Computed values

cubic indium(II) telluride (Pm-3m) by DFT-r2SCAN => lattice constant a 3.862 Å, ρ 6.990 g/cm³, avg. NN distance rNN 3.344 Å, distance from tellurium to the closest atom in its first coordination shell 3.344 Å, maximum first-shell Te–neighbour separation r_max 3.344 Å [experiment: InTe (I4/mcm): density 6.29 g/cm³ (298 K)]